DFT results

Ti2Nb3N5 (R-3m) / DFT (PBE) (remark: without LO-TO splitting) / maximum zone-center phonon frequency (no LO-TO splitting) 550 1/cm
HfMoN$_{2}$ (No. 187) / PET-OMAD-S (machine-learned potential) (remark: without LO-TO splitting) / maximum zone-center phonon frequency (no LO-TO splitting) 577 1/cm